Simulation summary

crystal & symmetry & case & theory & remark & result \\
\hline
AgZn3InS5 & P1, no. 1 & at 1 GPa & HSE06 & - & computed smallest direct gap 2.494 eV \\
MnRh2Al3 & P4/mmm, no. 123 & +0.75% biaxial strain in the (001) plane & HSE06 & - & density of states within about 0.2 eV of the Fermi level 0.224 states/eV per atom; spin polarisation near the Fermi level -26.00 %; largest spin moment on one atom 3.713 μB; energy relative to the unstrained cell 1.334 meV/atom; mean in-plane stress, positive in tension 1.874 GPa \\
Sn5Ge4Si & Imm2 & at 2 GPa & r²SCAN & - & volume 27.4 Å³/atom \\
ordered PbCdS1.5Te0.5 & Pm, no. 6 & - & optB88-vdW & - & mean electron effective mass 0.25 m_e \\
YScIn2N4 & C2/m & +2.4% biaxial strain in the (001) plane & r²SCAN & - & longest distance from In to its first shell of neighbours 2.464 Å; strain normal to the (001) plane -1.893 % \\
MgRh2NiC & P4/mmm, no. 123 & -2.4% biaxial strain in the (110) plane, other dimensions held & MACE-MPA-0 (machine-learned potential) & - & lowest optical phonon at the zone centre (negative if imaginary) 80.34 cm⁻¹ \\
rhombohedral aluminum carbide & - & - & MACE-MPA-0 (machine-learned potential) & - & lowest optical phonon at the zone centre (negative if imaginary) 166.2 cm⁻¹ \\
In2AlP3 & C2221 & - & GGA-PBEsol & without LO-TO splitting & highest zone-center phonon frequency 421 cm-1 \\
CsRb3Br3I & Amm2 & - & r²SCAN & - & volume 45.8 Å³/atom \\
Sc4AsP2Bi & P2/m, no. 10 & - & SCAN+rVV10 & - & density of states within about 0.4 eV of the Fermi level 0.182 states/eV per atom \\
RbInO2 & R3m, no. 160 & on the lattice of KInO2 & GGA-PBEsol & - & computed band gap 2.57 eV \\
Y2ZrTaAs2 & Immm & - & WC & doubtful: it includes the strain energy of another functional's geometry & energy of mixing from YZrAs and YTaAs in the I4/mmm structure 16.24 meV/atom \\